Computed values

At the detailed balance with unit sticking on optB88-vdW//rev-vdW-DF2 level, H2 adsorbed on Co/Si-terminated CoSi2(110) (remark: the same calculation in rev-vdW-DF2 missed its lab check on binding energies) shows a log10 of the thermal desorption rate constant k_des in s⁻¹ at 200 °C of 11.6, a log10 of the thermal desorption rate constant k_des in s⁻¹ at 300 °C of 12.1 and a log10 of the thermal desorption rate constant k_des in s⁻¹ at 400 °C of 12.4. According to r²SCAN + Landauer transport, the Σ17 (223)[1-10] symmetric tilt grain boundary in rock-salt TiN (remark: this method missed its lab check on pure metals' clean boundaries; may not be converged) has an area-specific resistance of 1.13 fΩ m², a mean electron reflectivity of 59.7 % and a conductance per area from the Landauer formula of 0.5280 ×10¹⁵ S/m². According to DFT-r2SCAN, a Zn atom (neighbours O at 1.96, 2.00, 2.06, 2.11 and 2.17 Å; nearest metal Ga at 2.75 Å; 3.37 Å from the defect) at an O vacancy (charge +2; the missing O was bonded to 3 Ga; nearest metals Ga at 2.4 Å, Ga at 2.5 Å, Ga at 2.6 Å, Ga at 2.8 Å and Zn at 3.0 Å) in amorphous Ga-Zn oxide (Ga:Zn = 2:1) (remark: not checked against measurements; a learned potential made the glass; includes a lasting rearrangement of the glass; without the cell's charged background, about 0.2 eV higher per unit of positive charge; with the core hole its sign may differ) has an initial-state chemical shift of the Zn 1s binding energy from its mean in the defect-free film of -0.50 eV and an initial-state contribution to the Zn 1s binding energy shift, referenced to the same atom with no defect present of -0.31 eV. At the harmonic transition-state theory on optB88-vdW//rev-vdW-DF2 level, the Ti(CH₃)Br₃* + H* -> TiBr₃* + CH₄* step on the Al-terminated Al₃Ti(110) slab (remark: the same calculation in rev-vdW-DF2 missed its lab check on barriers; the program warned about an electronic state) shows a base-10 logarithm of the per-site reverse rate constant in s⁻¹ at 300 °C and unit coverages of 0.1. At the HSE06 on r²SCAN geometries level, Cs_i in amorphous SiO₂ (charge state +1, averaged over cells) (remark: the same calculation in r2SCAN missed its lab check; a learned potential made the glass) shows a migration barrier over 10 Å from the lowest-energy site of 1.90 eV. At the RPBE on rescaled r²SCAN geometries level, a freestanding 0.63-nm-thick (100)-oriented thin film of Mo in Im3̄m, #229 (thickness of 4 atomic planes) (remark: not checked against measurements) shows a formation energy per atom relative to the parent bulk crystal at 0 K of 0.942 eV per atom and an excess energy per unit nominal surface area at 0 K of 3.00 J m⁻². According to scalar-relativistic MP2, an isolated system of one neutral boron atom and one neutral sulfur atom (lowest electronic state found, relative to the separated-atom limit) (remark: not checked against measurements) has an interaction potential at an internuclear distance of 1.3 Å of -2.546 eV and an interaction potential at an internuclear distance of 1.4 Å of -4.731 eV. According to DFT-r2SCAN, bcc-W ATGB Σ3 (11 11 4̄)/(1 1 16) (tilt axis [11̄0]) has a closest W-W approach of 2.51 angstrom. According to TASK on r²SCAN geometries, S-substituted InP (F-43m, 3.7% S occupancy on the P site, 7.3×10²⁰ cm⁻³) (periodic doping, neutral charge state, lattice vectors held at pristine r2SCAN+rVV10 values, SOC off) (remark: the same calculation in HSE06 missed its lab check; the band is ill-defined at some k-points; the sampled k-points may miss some valleys) has an electron optical mass of 0.297 m₀ and a bare plasma frequency ωp of 1.84 eV. According to rev-vdW-DF2//r²SCAN+rVV10, the reaction Hf(NMe2)4 → Hf(NMe2)3* + NMe2* (Hf(NMe2)4 = tetrakis(dimethylamido)hafnium) at a full inhibitor layer of thiophene (bound by thiophene → C4H3S* + ½ H2; 4.7 per nm²), less one molecule per cell, on Cu (111), bare (lateral cell area: 1.48 nm²) (remark: not checked against measurements; a surface atom is drawn up, over an unknown barrier; an unconfirmed saddle; the inhibitors move aside, over an unknown barrier) has an ETS relative to the separated reactants of 1.36 eV and a transition-state energy relative to the adsorbed state of 2.05 eV. At the HSE06 on r²SCAN+rVV10 geometries level, scandium-doped wurtzite AlN (33.3% of cation sites) (cell relaxed to zero stress, single Al₃₂Sc₁₆N₄₈ SQS, lowest-energy polarization inversion path found with no imposed uniformity, 48 f.u.) (remark: not checked against measurements) shows an energy barrier for polarization reversal of 56.9 meV per formula unit. At the rev-vdW-DF2 level, CH₂CO adsorbed on the Pt (111) facet (remark: this method missed its lab check) shows a surface binding energy of the adsorbate, Eb (negative if bound) of -1.85 eV and a formation energy w.r.t. CH₄(g) + H₂O(g) + H₂(g) of 2.01 eV. At the DFT-r2SCAN level, an NbOI2-type monolayer of NbOBr2 (uniform polarization reversal at fixed lattice) (remark: not checked against measurements) shows a switching barrier of 26.00 meV per 8-atom cell. At the RPBE//rev-vdW-DF2 level, the surface reaction Al(CH₂CHCH₂)(C₂H₅)_ads → Al(CH₂CHCH₂)_ads + C₂H₅_ads at the Al/Ni-terminated (110) surface of NiAl (remark: this method puts whole depositions too far uphill) shows a reaction energy relative to isolated adsorbed species, without coadsorbate interactions of 0.41 eV. At the transition-state theory on ωB97M-V//r²SCAN+rVV10 level, the reaction H* + H* → H2(g) (recombinative desorption) at two bonded surface atoms (Al-H and N-H) on otherwise adsorbate-free AlN(112̄0) surface (1.07 nm² slab cell) (remark: r2SCAN+rVV10 missed its lab check on barriers) shows a base-10 logarithm of the barrier-crossing rate constant in s⁻¹ at 1100 °C of 7.1, a base-10 logarithm of the barrier-crossing rate constant in s⁻¹ at 1350 °C of 8.0 and a base-10 logarithm of the barrier-crossing rate constant in s⁻¹ at 1600 °C of 8.7. According to harmonic transition-state theory on optB88-vdW//rev-vdW-DF2, the reaction MoCl5* + Si* → MoCl4* + SiCl* on Si-terminated tetragonal MoSi2(112) precovered with 16.9 Si per nm² (1.24 nm² cell) (remark: the same calculation in rev-vdW-DF2 missed its lab check on clean surfaces' barriers; the surface itself rearranges; the layer rearranges into a lower form than its reference; the layer has a lower arrangement that the search missed; may be too fast, as any rise to the separated fragments isn't counted) has a 200 °C forward rate constant per site at unit coverages, log10(k/s⁻¹) of 5.0, a 300 °C forward rate constant per site at unit coverages, log10(k/s⁻¹) of 6.3 and a 400 °C forward rate constant per site at unit coverages, log10(k/s⁻¹) of 7.3. At the r²SCAN+rVV10 level, MoO2Cl2 adsorbed on a full inhibitor layer of (dimethylamino)trimethylsilane (bound by SiMe3(NMe2) + H* → SiC3H9* + C2H7N; 2.8 per nm²) on OH-terminated amorphous SiO₂ (4.1 OH nm⁻²) (lateral cell area: 1.45 nm²) (remark: one patch of a glass that a learned potential made; the slab has a lower form) shows a nearest-neighbour distance from the molecule's Mo to inhibitor H of 3.14 angstrom, a height of the precursor Mo atom above the topmost heavy atom of the undisturbed layer of 0.7 angstrom and a Q_Bader(adsorbate) of -0.02 e. At the ωB97X-D3(BJ) level, the transition state of the gas-phase reaction Hf(CH3O)(MeCp)2(CH3) + cyclo[NHSiH2NHSiH2] → Hf(cyclo[NSiH2NHSiH2])(CH3O)(MeCp)2 + CH4 (singlet path; second reactant: a molecular model of a silazane ring of two Si; surface modeled: silicon nitride) shows an unsigned imaginary frequency νi of 1095 cm-1, a d(Hf–H) of the additional bond between the reactants of 2.14 angstrom, a bond order (Mayer) of the additional Hf···H bonding interaction between the reactants of 0.22 and a q_Hirshfeld (first reactant fragment) of 0.08 e. At the r²SCAN+rVV10 level, HCl on aminated monoclinic-phase HfO₂(001), 3.8 μ₂-NH₂ and 3.8 μ₂-OH per nm² (adsorbed as the whole molecule, 0.95 per square nanometre) (remark: not checked against measurements; the surface is metastable, as it has a lower form; at best metastable, as a reacted form is lower in r2SCAN+rVV10) shows an adsorption energy, negative when adsorption is favourable of -0.34 eV. At the r²SCAN on r²SCAN+rVV10 geometries level, a C atom (in C11H22HfN3; bonded to H and 2 C, and to Ru of the surface; one of 2 alike) of reacted HfCp(NMe2)3 (split into C11H22HfN3 (on Al and Ru) and H (on Ru)) on bare RuAl(110) (coverage 1.00 per nm²) (remark: other products may be lower) shows an atoms-in-molecules (AIM) charge on C in the ground state of -0.18 e, a Bader charge on core-ionised C, counting the hole's positive charge of -1.24 e and an increase in the adsorbate's Bader electron population with the core hole (an overestimate of the charge transfer) of 0.77. According to RPBE//rev-vdW-DF2, Ru(tmm)(CO)3 adsorbed on Ru(0001) precovered with 10.1 O per nm² (1.59 nm² cell, tmm: trimethylenemethane) (remark: the same calculation in rev-vdW-DF2 missed its lab check on clean surfaces; an adsorbed state may be short-lived) has a ΔΔE_ads vs. clean surface (positive = weaker binding) of 2.17 eV. According to RPBE-D3//r²SCAN+rVV10, SiH₃(ads) on Si₀.₅Ge₀.₅(100)-(2×1)-H, with two H per dimer, one on each atom (coverage 0.82 per nm², reacted: SiH4 (with H from the surface, unbound)) (remark: not checked against measurements; one random arrangement of the alloy; other products may be lower) has an adsorption energy with surface reaction, referenced to the gas-phase molecule (exothermic negative) of -1.10 eV. According to LAK with a full core hole on r²SCAN geometries, an O atom (neighbours Ga at 1.92 Å (which has 4 O), Zn at 2.03 Å (4 O), Zn at 2.07 Å (3 O), In at 2.12 Å (5 O); 2.48 Å from the defect) at an O vacancy (charge 0; the missing O was bonded to 2 In and 1 Zn; nearest metals Zn at 1.7 Å, In at 1.9 Å, In at 2.4 Å, Zn at 2.9 Å and Zn at 3.1 Å) in InGaZnO₄ (amorphous, quench rate = 270 K/ps) (1 eV broadening, energies calibrated against the measured ZnO peak) (remark: such values missed their lab check; a learned potential made the glass) has an oxygen K-edge XAS onset (0.25 Mb cross-section threshold) of 531.81 eV, an absorption-weighted mean photon energy ⟨E⟩ at the O K edge from 528 to 548 eV of 538.13 eV and an O K-edge absorption peak energy (single peak) of 537.5 eV. At the rev-vdW-DF2//r²SCAN+rVV10 level, adsorbed CO on Si(111):Cl with every surface Si site bearing one Cl (adsorbed as the whole molecule, 0.87 per square nanometre) (remark: not checked against measurements) shows an adsorption energy, negative when adsorption is favourable of -0.08 eV.